DFT results

HSEsol run on infinite-layer LaNiO2 finished: net magnetic moment μ = 0.24 μB/atom
WC run on Nb5Pt2 [I4/mmm] finished: computed band gap = 0.00 eV
SevenNet-l3i5+D3(BJ) (machine-learned potential) run on InSnTe [R-3m] finished: lowest optical-branch frequency at the BZ center (negative for an imaginary mode) = 20.86 cm-1
DFT-PBEsol run on Cu-Ag-Sn compound Cu3Ag2Sn [Amm2], +2.4% uniaxial strain parallel to [100] finished: mean atomic volume = 14.9 Å^3/atom